Relaxed structures from a DFT study of these cases:
- an O vacancy with added 2 H near the interface of monoclinic HfO2(001) on amorphous SiO2
- an O vacancy near the interface of monoclinic HfO2(001) on amorphous SiO2

They can include metastable forms and reference structures, such as a clean host or a free molecule. Learned potentials proposed many of the starting structures, and made any amorphous part.

A periodic cell (H2Hf50O177Si39), relaxed in r2SCAN:
268
Lattice="11.4649 0 0 0.1224 11.5557 0 0 0 26.6217" pbc="T T T"
O 10.487 1.857 0.099
O 0.526 4.103 0.053
O 2.877 8.667 0.084
O 7.938 8.864 0.122
O 3.448 11.344 0.092
O 1.173 6.751 0.211
O 6.139 4.191 0.306
O 2.77 2.321 0.509
O 9.643 5.317 0.544
O 0.584 9.33 0.509
O 7.448 0.288 0.604
O 5.464 7.051 0.739
Hf 5.677 11.431 0.688
Hf 3.557 6.81 0.942
Hf 9.993 9.04 0.982
Hf 0.772 2.26 1.222
Hf 7.748 4.521 1.246
Hf 9.116 0.813 1.397
Hf 4.717 3.218 1.389
Hf 2.403 10.121 1.547
Hf 0.127 5.608 1.59
Hf 6.82 8.017 1.688
O 1.185 0.338 1.768
O 8.304 2.717 1.808
O 3.611 4.934 1.756
O 5.864 9.766 1.905
O 10.627 7.38 2.011
O 5.465 1.471 2.36
O 10.122 10.717 2.394
O 0.907 3.798 2.546
O 7.742 6.194 2.471
O 3.286 8.378 2.563
O 10.806 1.774 2.738
O 8.611 8.693 2.737
O 6.292 4.051 2.831
O 1.666 6.295 2.832
O 3.85 10.989 2.784
O 3.539 2.883 3.227
O 10.319 5.144 3.24
O 8.123 0.579 3.272
O 1.237 9.761 3.26
O 5.869 7.601 3.492
Hf 0.211 0.031 3.648
Hf 7.145 2.324 3.69
Hf 2.62 4.649 3.703
Hf 9.485 6.997 3.727
Hf 4.832 9.38 3.756
Hf 3.974 1.084 4.027
Hf 1.768 7.961 4.122
Hf 8.661 10.331 4.1
Hf 10.854 3.384 4.158
Hf 6.319 5.721 4.189
O 1.933 0.824 4.397
O 8.853 3.059 4.518
O 4.321 5.411 4.495
O 6.653 10.029 4.488
O 11.221 7.58 4.572
O 5.862 1.356 5.03
O 10.54 10.588 5.038
O 1.309 3.667 5.101
O 8.216 5.962 5.13
O 3.637 8.281 5.16
O 11.147 1.502 5.331
O 6.606 3.826 5.395
O 2.061 6.11 5.425
O 8.947 8.419 5.402
O 4.376 10.755 5.36
O 3.593 2.086 5.898
O 1.351 9.018 5.892
O 8.271 11.354 5.909
O 10.501 4.408 5.969
O 5.949 6.653 6.067
Hf 1.591 1.778 6.277
Hf 10.852 8.631 6.348
Hf 6.283 10.977 6.32
Hf 8.483 4.095 6.363
Hf 3.916 6.382 6.393
Hf 9.897 0.458 6.686
Hf 5.319 2.793 6.705
Hf 3.084 9.684 6.736
Hf 0.782 5.088 6.8
Hf 7.676 7.399 6.838
O 2.132 11.478 7.011
O 8.973 2.264 7.149
O 4.38 4.575 7.154
O 11.314 6.872 7.24
O 6.734 9.189 7.192
O 10.867 10.323 7.63
O 6.215 1.096 7.652
O 1.661 3.376 7.715
O 8.571 5.692 7.782
O 3.985 7.999 7.77
O 0.091 1.317 7.939
O 4.788 10.579 7.95
O 7.027 3.649 8.004
O 2.454 5.952 8.062
O 9.375 8.224 8.063
O 8.772 0.066 8.491
O 4.28 2.473 8.52
O 1.909 9.312 8.451
O 11.154 4.711 8.629
O 6.663 7.058 8.738
Hf 1.104 11.153 8.849
Hf 7.9 1.879 8.906
Hf 3.314 4.253 9
Hf 5.508 8.83 9.011
Hf 10.244 6.515 9.086
Hf 4.691 0.675 9.254
Hf 9.498 9.898 9.317
Hf 0.167 2.9 9.379
Hf 7.095 5.214 9.454
Hf 2.526 7.652 9.494
O 2.699 0.341 9.597
O 7.466 9.317 9.819
H 3.871 9.598 9.835
O 9.642 2.412 9.874
O 5.114 4.837 9.889
O 0.536 7.107 9.927
H 7.715 8.425 10.123
O 11.301 10.133 10.183
O 6.572 0.749 10.259
O 2.026 3.165 10.306
O 8.977 5.333 10.406
O 4.518 7.551 10.424
O 0.459 0.987 10.549
O 7.329 3.238 10.536
O 2.836 5.568 10.673
O 9.676 7.865 10.753
O 4.329 1.648 11.051
O 8.991 10.954 11.08
O 2.097 8.74 11.176
O 11.257 3.858 11.269
Hf 2.324 1.19 11.515
Hf 9.223 3.601 11.587
O 6.759 6.064 11.561
Hf 4.731 5.865 11.668
Hf 0.139 8.175 11.746
Hf 7.087 10.412 11.7
Hf 6.146 2.144 11.806
Hf 3.97 9.401 11.77
Hf 10.768 11.508 11.837
Hf 1.568 4.559 12.058
O 3.104 11.083 12.183
O 7.601 8.712 12.422
O 5.045 3.8 12.533
Hf 8.448 6.947 12.453
O 1.466 6.795 12.621
O 11.004 9.792 12.687
O 9.674 1.607 12.827
O 2.554 2.851 12.848
O 7.237 0.629 12.908
O 7.637 3.031 13.047
O 4.035 7.667 12.974
O 0.764 0.607 13.124
O 9.37 4.89 13.124
O 5.469 10.477 13.065
O 10.511 7.011 13.22
O 3.314 5.347 13.315
O 4.776 1.537 13.597
Si 4.005 3.055 13.557
Si 2.755 6.855 13.599
Si 8.28 1.673 13.664
O 0.488 4.693 13.699
Si 10.616 5.515 13.981
Si 5.035 0.004 14.241
O 1.62 9.801 14.261
O 8.099 6.878 14.419
Si 0.866 11.265 14.46
O 10.811 11.014 15.028
O 3.864 3.428 15.079
O 2.341 7.391 15.077
O 3.928 10.982 15.068
O 8.211 1.646 15.287
O 6.14 0.21 15.393
Si 1.629 8.777 15.533
O 8.972 9.111 15.549
O 10.419 5.347 15.583
O 1.543 0.398 15.713
Si 8.259 7.657 15.804
O 11.538 8.623 15.936
Si 10.373 9.769 15.989
Si 6.891 1.355 16.238
Si 2.918 11.101 16.31
O 6.002 2.712 16.428
O 6.795 7.844 16.437
Si 4.606 3.554 16.493
O 4.778 5.14 16.743
O 2.445 9.584 16.697
O 9.084 6.921 17.019
Si 10.29 5.851 17.112
O 10.271 10.34 17.483
O 3.454 0.315 17.556
O 3.552 2.97 17.558
O 0.206 6.554 17.585
O 7.207 0.764 17.708
O 4.589 7.689 17.659
Si 6.093 8.31 17.796
Si 4.236 6.121 17.92
O 6.308 9.9 17.873
O 2.663 5.955 18.154
O 10.036 4.702 18.269
Si 3.102 1.671 18.386
O 1.524 1.671 18.702
Si 7.044 11.065 18.723
Si 1.248 6.359 18.797
Si 10.091 10.576 19.057
O 5.049 5.625 19.227
O 6.675 7.702 19.197
O 8.49 10.659 19.355
O 10.753 0.367 19.467
O 1.395 7.719 19.639
O 3.998 1.699 19.711
Si 10.742 4.386 19.728
O 0.686 5.189 19.761
Si 0.406 1.459 19.861
O 10.787 9.365 19.887
O 5.98 11.364 19.901
O 11.052 2.833 20
Si 6.178 6.424 20.055
O 7.432 5.468 20.344
Si 0.763 8.92 20.49
O 1.846 10.138 20.461
Si 4.849 0.77 20.712
O 9.833 4.855 20.986
O 1.209 1.008 21.219
O 5.866 1.711 21.529
O 5.471 6.816 21.471
Si 8.357 5.021 21.591
Si 2.22 11.242 21.604
O 3.829 11.54 21.59
O 5.231 4.193 21.98
O 0.562 8.488 22.044
O 7.763 3.603 22.174
Si 6.261 3.007 22.385
Si 5.036 5.699 22.559
O 8.31 6.197 22.73
O 1.724 10.611 23.036
O 3.542 5.834 23.094
Si 0.747 9.336 23.409
O 6.061 2.494 23.917
O 5.998 5.83 23.856
O 10.773 9.818 23.947
Si 7.385 6.609 24.017
O 10.124 0.71 24.324
O 7.102 8.172 24.275
O 11.238 2.997 24.412
O 1.694 4.712 24.359
O 8.275 10.416 24.498
O 3.527 1.447 24.588
Si 3.209 5.196 24.556
O 1.328 8.402 24.593
O 10.687 5.509 24.762
Si 9.804 10.773 24.799
Si 4.801 2.45 24.906
O 4.126 3.907 24.933
Si 0.321 4.375 25.065
Si 11.088 1.622 25.201
O 8.124 6.032 25.347
Si 7.267 9.427 25.306
O 1.121 1.076 25.663
O 3.449 6.248 25.701
O 5.935 10.214 25.726
Si 9.675 6.228 25.792
Si 2.753 1.111 25.977
O 10.131 7.739 26.009
Si 1.377 8.232 26.194
O 5.208 1.854 26.377
O 9.972 10.781 26.418

A periodic cell (H2Hf50O177Si39), relaxed in r2SCAN:
268
Lattice="11.4649 0 0 0.1224 11.5557 0 0 0 26.6217" pbc="T T T"
O 10.479 1.863 0.094
O 0.516 4.111 0.051
O 2.87 8.679 0.076
O 7.929 8.871 0.114
O 3.44 11.353 0.09
O 1.175 6.757 0.219
O 6.127 4.201 0.303
O 2.759 2.33 0.504
O 9.629 5.325 0.541
O 0.575 9.334 0.509
O 7.441 0.293 0.602
O 5.465 7.056 0.725
Hf 5.669 11.439 0.677
Hf 3.556 6.821 0.928
Hf 9.983 9.047 0.978
Hf 0.762 2.269 1.22
Hf 7.735 4.531 1.243
Hf 9.108 0.822 1.393
Hf 4.703 3.229 1.384
Hf 2.392 10.129 1.544
Hf 0.117 5.616 1.591
Hf 6.81 8.029 1.683
O 1.173 0.346 1.766
O 8.292 2.726 1.803
O 3.598 4.951 1.751
O 5.843 9.772 1.891
O 10.616 7.389 2.009
O 5.451 1.481 2.354
O 10.111 10.725 2.389
O 0.895 3.805 2.544
O 7.73 6.202 2.472
O 3.271 8.383 2.555
O 10.794 1.784 2.735
O 8.599 8.703 2.732
O 6.278 4.058 2.826
O 1.643 6.3 2.848
O 3.834 10.998 2.785
O 3.524 2.895 3.218
O 10.308 5.153 3.242
O 8.117 0.591 3.27
O 1.227 9.772 3.263
O 5.855 7.613 3.484
Hf 0.199 0.041 3.647
Hf 7.135 2.333 3.682
Hf 2.607 4.661 3.705
Hf 9.476 7.006 3.725
Hf 4.818 9.39 3.751
Hf 3.959 1.098 4.02
Hf 1.754 7.973 4.126
Hf 8.649 10.34 4.094
Hf 10.845 3.393 4.157
Hf 6.304 5.732 4.183
O 1.92 0.839 4.394
O 8.841 3.071 4.514
O 4.308 5.418 4.494
O 6.635 10.059 4.467
O 11.208 7.593 4.573
O 5.848 1.368 5.021
O 10.526 10.596 5.033
O 1.295 3.684 5.101
O 8.207 5.97 5.135
O 3.624 8.299 5.152
O 11.134 1.511 5.329
O 6.596 3.838 5.391
O 2.052 6.125 5.441
O 8.929 8.426 5.397
O 4.361 10.772 5.359
O 3.58 2.108 5.888
O 1.343 9.024 5.904
O 8.257 11.355 5.911
O 10.49 4.415 5.974
O 5.938 6.659 6.047
Hf 1.576 1.789 6.277
Hf 6.268 11.005 6.303
Hf 8.474 4.094 6.363
Hf 3.91 6.405 6.398
Hf 10.836 8.645 6.353
Hf 9.883 0.458 6.69
Hf 5.302 2.822 6.693
Hf 3.082 9.704 6.736
Hf 0.767 5.104 6.806
Hf 7.669 7.387 6.824
O 2.115 11.495 7.012
O 8.944 2.263 7.141
O 6.699 9.178 7.131
O 4.38 4.604 7.173
O 11.301 6.889 7.248
O 6.19 1.127 7.637
O 10.839 10.32 7.625
O 1.643 3.393 7.717
O 8.554 5.688 7.795
O 3.993 8.029 7.753
O 0.066 1.334 7.931
O 7.013 3.652 8.006
O 4.791 10.612 7.956
O 2.453 5.967 8.086
O 9.333 8.213 8.062
O 8.781 0.086 8.504
O 4.239 2.498 8.5
O 1.905 9.347 8.455
O 11.138 4.726 8.636
O 6.58 7.015 8.71
Hf 1.038 11.158 8.847
Hf 7.876 1.865 8.901
Hf 3.288 4.269 9.017
Hf 5.615 8.907 8.975
Hf 10.233 6.534 9.098
Hf 4.629 0.722 9.227
Hf 0.139 2.91 9.373
Hf 9.366 9.862 9.352
Hf 7.112 5.183 9.456
Hf 2.512 7.715 9.457
O 2.658 0.34 9.593
H 5.083 6.77 9.701
O 7.374 9.546 9.767
O 9.616 2.435 9.858
O 5.115 4.828 9.907
O 0.533 7.12 9.919
O 6.504 0.745 10.247
O 11.25 10.132 10.181
O 1.996 3.158 10.306
O 4.598 7.394 10.291
O 8.96 5.34 10.431
O 0.425 0.99 10.541
O 7.305 3.22 10.545
O 2.875 5.512 10.748
H 5.352 9.977 10.674
O 9.686 7.854 10.767
O 4.291 1.664 11.044
O 8.983 10.954 11.135
O 2.096 8.725 11.197
O 11.237 3.851 11.276
Hf 2.289 1.195 11.499
Hf 9.204 3.574 11.6
O 6.73 6.027 11.602
Hf 0.118 8.146 11.75
Hf 7.127 10.338 11.698
Hf 6.132 2.088 11.807
Hf 4.733 5.717 11.798
Hf 3.893 9.425 11.793
Hf 10.771 11.475 11.836
Hf 1.541 4.532 12.08
O 3.098 11.112 12.214
Hf 8.446 6.923 12.419
O 7.662 8.703 12.496
O 5.024 3.755 12.585
O 1.457 6.757 12.623
O 11.024 9.767 12.701
O 9.665 1.609 12.813
O 7.237 0.6 12.902
O 2.533 2.82 12.86
O 4.037 7.561 12.864
O 7.607 3.003 13.046
O 0.751 0.61 13.117
O 9.352 4.856 13.134
O 5.477 10.45 13.058
O 10.505 6.975 13.212
O 3.289 5.296 13.4
O 4.77 1.487 13.591
Si 3.975 2.978 13.59
Si 2.751 6.822 13.588
Si 8.273 1.652 13.658
O 0.466 4.663 13.72
Si 10.592 5.488 13.99
Si 5.174 11.514 14.243
O 1.642 9.817 14.255
O 8.111 6.837 14.408
Si 0.878 11.275 14.458
O 10.831 11.009 15.037
O 3.827 3.329 15.114
O 2.391 7.423 15.05
O 3.954 10.939 15.087
O 8.217 1.63 15.282
O 6.154 0.192 15.391
Si 1.646 8.787 15.52
O 8.991 9.09 15.517
O 10.401 5.325 15.592
O 1.574 0.416 15.693
Si 8.265 7.639 15.776
O 11.555 8.603 15.905
Si 10.385 9.746 15.972
Si 6.899 1.341 16.236
Si 2.929 11.103 16.311
O 6.009 2.701 16.422
O 6.801 7.852 16.406
Si 4.607 3.531 16.501
O 4.759 5.127 16.696
O 2.43 9.595 16.704
O 9.078 6.918 17.014
Si 10.278 5.842 17.116
O 10.274 10.298 17.473
O 3.463 0.325 17.553
O 3.581 2.98 17.608
O 0.198 6.542 17.584
O 4.596 7.675 17.63
O 7.208 0.754 17.709
Si 6.1 8.298 17.772
Si 4.236 6.107 17.887
O 6.306 9.889 17.871
O 2.664 5.952 18.138
O 10.025 4.694 18.275
Si 3.108 1.668 18.402
O 1.527 1.673 18.699
Si 7.047 11.051 18.721
Si 1.248 6.342 18.79
Si 10.096 10.555 19.044
O 5.064 5.598 19.181
O 6.681 7.678 19.169
O 8.496 10.644 19.345
O 10.762 0.35 19.44
O 1.391 7.696 19.643
O 3.991 1.675 19.735
Si 10.741 4.37 19.727
O 0.691 5.163 19.748
Si 0.406 1.444 19.853
O 10.79 9.352 19.885
O 5.987 11.351 19.904
O 11.044 2.814 20
Si 6.179 6.402 20.024
O 7.433 5.451 20.332
Si 0.764 8.901 20.49
O 1.853 10.115 20.461
Si 4.854 0.747 20.724
O 9.836 4.846 20.987
O 1.211 0.986 21.207
O 5.456 6.795 21.432
O 5.869 1.692 21.54
Si 8.357 5.014 21.584
Si 2.223 11.223 21.602
O 3.834 11.513 21.599
O 5.227 4.18 21.969
O 0.555 8.476 22.045
O 7.761 3.598 22.172
Si 6.259 2.999 22.383
Si 5.03 5.69 22.536
O 8.305 6.199 22.716
O 1.72 10.6 23.034
O 3.536 5.828 23.076
Si 0.737 9.33 23.407
O 5.991 5.838 23.831
O 6.057 2.5 23.919
O 10.765 9.821 23.94
Si 7.379 6.613 24.001
O 10.119 0.714 24.319
O 7.097 8.177 24.264
O 11.234 3.003 24.41
O 1.687 4.723 24.358
Si 3.204 5.204 24.545
O 8.269 10.422 24.49
O 3.519 1.455 24.585
O 1.313 8.396 24.594
O 10.68 5.514 24.76
Si 9.798 10.778 24.793
Si 4.793 2.459 24.903
O 4.12 3.916 24.929
Si 0.315 4.382 25.063
Si 11.081 1.627 25.197
O 8.116 6.037 25.333
Si 7.26 9.432 25.296
O 1.113 1.079 25.659
O 3.446 6.263 25.684
O 5.929 10.222 25.714
Si 9.665 6.233 25.787
Si 2.744 1.119 25.973
O 10.123 7.742 26.008
Si 1.369 8.236 26.194
O 5.199 1.863 26.375
O 9.965 10.786 26.411

A periodic cell (H2Hf50O177Si39, charge +1, net moment 1 μB), relaxed in r2SCAN:
268
Lattice="11.4649 0 0 0.1224 11.5557 0 0 0 26.6217" pbc="T T T"
O 0.53 4.087 0.04
O 10.486 1.843 0.09
O 2.879 8.651 0.078
O 7.936 8.85 0.109
O 3.446 11.326 0.091
O 1.178 6.737 0.203
O 6.129 4.17 0.291
O 2.772 2.3 0.502
O 9.643 5.3 0.536
O 0.586 9.313 0.502
O 7.45 0.268 0.601
O 5.466 7.022 0.74
Hf 5.68 11.412 0.657
Hf 3.554 6.789 0.922
Hf 9.993 9.024 0.963
Hf 0.772 2.242 1.206
Hf 7.74 4.506 1.223
Hf 9.119 0.799 1.384
Hf 4.707 3.199 1.368
Hf 2.4 10.102 1.539
Hf 0.127 5.591 1.57
O 3.596 4.913 1.744
Hf 6.817 8.009 1.67
O 1.183 0.32 1.769
O 8.296 2.702 1.797
O 5.844 9.748 1.887
O 10.628 7.365 2.002
O 5.459 1.457 2.354
O 10.121 10.702 2.392
O 0.903 3.782 2.534
O 7.74 6.178 2.458
O 3.281 8.361 2.559
O 10.804 1.759 2.731
O 8.607 8.681 2.724
O 6.285 4.037 2.813
O 1.656 6.281 2.829
O 3.835 10.97 2.798
O 3.53 2.863 3.221
O 10.32 5.127 3.233
O 8.127 0.566 3.27
O 1.232 9.742 3.265
O 5.876 7.594 3.487
Hf 0.204 0.011 3.638
Hf 7.132 2.304 3.664
Hf 2.611 4.631 3.684
Hf 9.489 6.979 3.701
Hf 4.827 9.363 3.745
Hf 3.966 1.069 4.016
Hf 10.848 3.364 4.138
Hf 1.763 7.944 4.114
Hf 8.658 10.316 4.083
Hf 6.31 5.704 4.157
O 1.926 0.8 4.405
O 8.843 3.044 4.504
O 4.312 5.406 4.47
O 6.646 10.037 4.466
O 11.218 7.568 4.569
O 5.855 1.333 5.027
O 10.536 10.56 5.043
O 1.295 3.648 5.094
O 8.214 5.938 5.118
O 3.633 8.264 5.153
O 11.134 1.477 5.332
O 6.591 3.805 5.377
O 2.051 6.09 5.419
O 8.941 8.396 5.385
O 4.374 10.734 5.377
O 3.582 2.067 5.896
O 1.354 8.986 5.923
O 8.268 11.32 5.921
O 10.486 4.39 5.96
O 5.949 6.616 6.045
Hf 1.579 1.75 6.268
Hf 8.473 4.066 6.332
Hf 10.845 8.628 6.336
Hf 6.281 10.962 6.302
Hf 3.917 6.376 6.363
Hf 9.896 0.424 6.691
Hf 5.306 2.779 6.682
Hf 3.095 9.664 6.739
Hf 0.763 5.072 6.774
Hf 7.694 7.353 6.777
O 2.13 11.46 7.037
O 8.951 2.239 7.136
O 4.359 4.563 7.138
O 6.718 9.132 7.121
O 11.296 6.865 7.245
O 10.855 10.288 7.644
O 6.188 1.078 7.65
O 1.638 3.367 7.707
O 8.564 5.658 7.783
O 3.988 7.969 7.761
O 0.079 1.3 7.941
O 7.004 3.638 7.988
O 2.421 5.934 8.048
O 4.789 10.518 7.998
O 9.33 8.196 8.066
O 8.787 0.07 8.52
O 4.257 2.476 8.512
O 1.982 9.317 8.508
O 11.13 4.708 8.626
O 6.643 7.028 8.681
Hf 7.889 1.867 8.878
Hf 1.065 11.126 8.863
Hf 3.3 4.246 8.968
Hf 5.651 8.775 8.954
Hf 10.223 6.511 9.067
Hf 4.648 0.672 9.234
Hf 0.158 2.894 9.358
Hf 7.09 5.198 9.421
Hf 2.471 7.587 9.45
Hf 9.369 9.842 9.354
O 2.684 0.29 9.635
O 7.332 9.553 9.77
O 9.62 2.429 9.858
O 5.096 4.899 9.867
O 0.505 7.102 9.938
O 11.241 10.116 10.194
O 6.543 0.766 10.265
O 2.012 3.188 10.294
O 8.938 5.38 10.446
O 4.404 7.767 10.372
H 5.023 10.333 10.447
O 0.446 0.983 10.542
O 7.314 3.26 10.518
O 2.84 5.609 10.65
O 9.654 7.89 10.784
O 4.308 1.652 11.043
O 2.12 8.805 11.13
O 8.961 10.916 11.149
O 11.24 3.857 11.255
Hf 2.311 1.182 11.529
O 6.713 6.167 11.539
Hf 9.219 3.574 11.576
Hf 7.016 10.514 11.555
Hf 4.713 5.895 11.65
Hf 0.148 8.23 11.735
Hf 6.114 2.193 11.796
Hf 10.753 11.51 11.831
Hf 3.944 9.397 11.888
Hf 1.554 4.572 12.019
Hf 8.523 6.876 12.338
O 3.109 11.115 12.27
O 5.018 3.858 12.5
O 1.477 6.839 12.594
O 7.709 8.826 12.585
O 11.013 9.814 12.709
O 9.643 1.641 12.791
O 2.538 2.875 12.828
O 7.202 0.678 12.869
O 7.624 3.075 13.035
O 4.03 7.659 13.01
O 0.733 0.614 13.121
O 9.357 4.952 13.073
O 5.486 10.508 13.054
O 10.529 7.036 13.208
O 3.29 5.348 13.294
Si 3.979 3.112 13.547
H 7.381 8.819 13.494
O 4.773 1.595 13.583
Si 8.251 1.703 13.645
Si 2.728 6.846 13.615
O 0.482 4.714 13.66
Si 10.619 5.539 13.959
Si 5.029 0.055 14.222
O 8.064 6.932 14.326
O 1.617 9.791 14.253
Si 0.852 11.259 14.453
O 3.931 11.005 15.043
O 10.801 11.012 15.032
O 3.853 3.467 15.07
O 2.319 7.381 15.086
O 8.202 1.667 15.264
O 6.142 0.234 15.365
O 10.403 5.328 15.546
Si 1.623 8.781 15.54
O 8.971 9.088 15.506
O 1.539 0.396 15.694
Si 8.254 7.629 15.761
O 11.534 8.632 15.945
Si 10.355 9.763 15.984
Si 6.887 1.374 16.229
Si 2.923 11.114 16.294
O 5.995 2.728 16.406
O 6.791 7.839 16.392
Si 4.602 3.574 16.488
O 4.782 5.158 16.732
O 2.46 9.593 16.68
O 9.066 6.881 16.967
Si 10.281 5.822 17.086
O 3.46 0.335 17.532
O 3.548 2.984 17.545
O 0.193 6.533 17.548
O 10.21 10.318 17.475
O 4.595 7.701 17.636
O 7.201 0.771 17.69
Si 6.106 8.305 17.77
O 6.339 9.893 17.839
Si 4.23 6.137 17.91
O 2.654 5.974 18.121
O 10.026 4.677 18.24
Si 3.098 1.683 18.375
O 1.519 1.673 18.68
Si 7.038 11.068 18.708
Si 1.234 6.351 18.769
Si 10.07 10.573 19.054
O 5.033 5.637 19.219
O 6.687 7.686 19.164
O 10.756 0.358 19.427
O 8.475 10.68 19.365
O 1.359 7.711 19.611
O 3.988 1.709 19.702
Si 10.735 4.369 19.704
O 0.68 5.17 19.722
Si 0.402 1.449 19.84
O 10.765 9.363 19.881
O 5.948 11.357 19.861
O 11.041 2.819 19.983
Si 6.18 6.42 20.039
O 7.427 5.454 20.323
O 1.832 10.122 20.444
Si 0.743 8.91 20.477
Si 4.835 0.764 20.693
O 9.829 4.849 20.958
O 1.199 0.994 21.196
O 5.863 1.693 21.51
O 5.482 6.81 21.46
Si 8.354 5.003 21.57
Si 2.209 11.228 21.585
O 3.816 11.53 21.567
O 5.235 4.181 21.959
O 0.551 8.473 22.032
O 7.763 3.583 22.15
Si 6.26 2.99 22.363
Si 5.041 5.686 22.54
O 8.31 6.174 22.716
O 1.717 10.598 23.019
O 3.546 5.818 23.076
Si 0.744 9.321 23.395
O 5.996 5.812 23.843
O 6.057 2.478 23.897
O 10.774 9.8 23.945
Si 7.386 6.585 24.001
O 10.125 0.695 24.315
O 1.694 4.706 24.345
O 7.109 8.151 24.26
O 11.244 2.98 24.4
Si 3.213 5.179 24.536
O 8.275 10.404 24.488
O 3.525 1.423 24.577
O 1.331 8.389 24.581
O 10.687 5.491 24.753
Si 9.805 10.759 24.789
Si 4.799 2.431 24.886
O 4.12 3.885 24.923
Si 0.324 4.36 25.05
Si 11.088 1.608 25.189
O 8.121 6.011 25.338
Si 7.27 9.407 25.285
O 1.119 1.062 25.666
O 3.456 6.23 25.685
O 5.936 10.193 25.707
Si 9.673 6.208 25.78
Si 2.753 1.091 25.967
O 10.13 7.719 26.004
Si 1.379 8.218 26.18
O 5.208 1.832 26.361
O 9.97 10.768 26.411
